Computed values

PBE0@PBE run on HfSi5N8 (I-4) finished: calculated band gap = 5.50 eV
PBE run on tetragonal intermetallic CoPtNi (I4mm, tetragonal) finished: calculated band gap = 0.00 eV